DFT results

We ran r2SCAN+rVV10 on I-42d CuInS2(110) on Cmcm La3TaO7(001) and found that its shortest film–substrate distance is 2.04 Å and its interface dipole (ID) is 1.69 eV.
When Pm-3m NiAl(110) on P-62m TaN(10-10), fit 2 is calculated with r2SCAN+rVV10, the shortest film–substrate distance is 1.93 Å.
When the YRh2(100) [Fd-3m]/Ca3VN3(100) [Cmcm] interface is calculated with r2SCAN+rVV10, the shortest film–substrate distance is 2.15 Å and the interface dipole (ID) is 1.63 eV.
We ran r2SCAN+rVV10 on the NbGa3(112) [I4/mmm]/YTaO4(001) [P2/c] interface and found that its shortest film–substrate distance is 1.97 Å and its interface dipole (ID) is -0.171 eV.
We ran r2SCAN+rVV10 on the ZrSiS(001) [P4/nmm]/Lu2Ti2O7(100) [Fd-3m] interface and found that its shortest film–substrate distance is 2.19 Å and its interface dipole (ID) is -0.375 eV.
We ran r2SCAN+rVV10 on Fm-3m Co(111) on Fm-3m CaTe(100) and found that its shortest film–substrate distance is 2.67 Å and its interface dipole (ID) is 1.74 eV.
When the Ag(110) [Fm-3m]/SrGa4O7(110) [C2/c] interface is calculated with r2SCAN+rVV10, the shortest film–substrate distance is 2.21 Å and the interface dipole (ID) is 0.0951 eV.
We ran r2SCAN+rVV10 on the Ti2N(110) [P42/mnm]/Ba2HfS4(110) [I4/mmm] interface and found that its shortest film–substrate distance is 2.40 Å and its interface dipole (ID) is -0.819 eV.